Simulation summary

cation–anion codoped Pca2₁ HfO₂ (Nb on 12.5% of cation sites, N on 6.25% of anion sites), fully relaxed, one Hf₂₈Nb₄O₆₀N₄ special quasirandom structure (SQS), single-domain, x_1 along the long axis and x_3 along P, with P referenced to fluorite
functional: r2SCAN+rVV10
clamped-ion piezoelectric constant e33: 0.63 C/m²
internal-strain part of the piezoelectric constant e33: -1.85 C/m²
clamped-ion elastic constant C33: 462 GPa

zinc-doped HfO₂ in the polar Pca2_1 phase, Zn on 9.38% of cation sites with compensating V_O on 4.69% of O sites, fully relaxed, one Hf₂₉Zn₃O₆₁ special quasirandom structure (SQS), single-domain, x_1 along the long axis and x_3 along P, with P referenced to fluorite
functional: r2SCAN+rVV10
clamped-ion piezoelectric constant e33: 0.50 C/m²
internal-strain part of the piezoelectric constant e33: -1.49 C/m²
clamped-ion elastic constant C33: 437 GPa